DFT results

At the r²SCAN level, Ti3V2Ge3 [P63/mcm] shows a net magnetic moment of 0.00 μB per atom. At the r²SCAN+rVV10 level, Ca2Au10Bi3 [R3m] shows a volume of 21.0 Å³ per atom. At the r²SCAN level, Y2Sc2Hg2O [I4/mmm] shows a shear modulus of 42 GPa and a Young's modulus of 109 GPa. At the r²SCAN level, Ba2Cr2Ti4O13 [C2/m] shows a largest atomic moment of 2.31 μB, a magnetisation of 0.00 T and a lead of parallel spins over the best other order of -14 meV per magnetic atom. At the r²SCAN level, Zr2O [P312] shows a volume of 16.0 Å³ per atom. At the r²SCAN+rVV10 level, CsSm2CuS4 [Cmcm] shows a volume of 24.9 Å³ per atom. At the r²SCAN level, pyrochlore gadolinium ruthenate shows a shear modulus of 92 GPa and a Young's modulus of 240 GPa. At the r²SCAN+U level, CaCu3Sn4O12 [Im-3] shows a volume of 11.3 Å³ per atom. According to Boltzmann equation in r²SCAN, SrBi2O6 [P-31m] has a share of the lattice thermal conductivity that is tunnelling between modes at 300 K by the Boltzmann equation in r2SCAN of 2.58 %, a ratio of the best direction's lattice thermal conductivity to the worst's at 300 K by the Boltzmann equation in r2SCAN of 1.89, a lattice thermal conductivity in its worst direction at 300 K by the Boltzmann equation in r2SCAN of 3.61 W/(m K), a mean width of the phonons, as a share of their frequency, at 300 K by the Boltzmann equation in r2SCAN of 1.34 % and a mean lattice thermal conductivity in r2SCAN at 300 K of 5.75 W/(m K). At the r²SCAN level, Ba4In2O7 [P21/c] shows a density of 6.24 g/cm³, an energy above competing phases of 30 meV/atom and a cohesive energy of 4.96 eV/atom. At the r²SCAN level, Zn4Se3S [P-43m] shows a formation energy of -0.88 eV per atom. According to r²SCAN, BaLaRh4 [F-43m] has a resistivity at 300 K of a square wire 8 nm wide in r2SCAN, with any correction for spin-orbit coupling of 55.6 μΩ cm, a Drude lifetime of the electrons at 300 K in r2SCAN, with any correction for spin-orbit coupling of 7.9 fs, a phonon-limited resistivity at 77 K by Ziman's formula in r2SCAN, with any correction for spin-orbit coupling of 7.16 μΩ cm, a plasma energy in r2SCAN of 4.09 eV, a rise of the phonon-limited resistivity with temperature at 300 K in r2SCAN, with any correction for spin-orbit coupling of 0.348 % per K and a ratio of the highest to the lowest resistivity by direction in r2SCAN, with any correction for spin-orbit coupling of 1.00. According to PBEsol, with HSE06's band energies, ordered Hg0.25Cd0.75S [P-43m] has an acoustic phonons' share of the electrons' resistance, to the nearest 5% of 5 %, a momentum relaxation time of electrons of 45 fs, an electron mobility from full matrix elements, along the best axis of 510 cm²/(V s), a size of the Seebeck coefficient with 10¹⁸ electrons per cm³, by that model of 220 μV/K, an electrons' density-of-states mass on HSE06's bands of 0.15 mₑ and a weighted electron mobility, the mobility times the density-of-states mass to the power 3/2 of 29 cm²/(V s). At the r²SCAN level, La2Mn2Si2N [C2/m] shows a shear modulus of 61 GPa and a Young's modulus of 147 GPa. According to r²SCAN, with independent particles, Sc2N [Fd-3m] has a film's extinction coefficient k at 365 nm of 1.22 and a film's refractive index n at 365 nm of 1.98. At the HSE level, Ag2FeSnSe4 [I-42m] shows a computed band gap of 1.14 eV.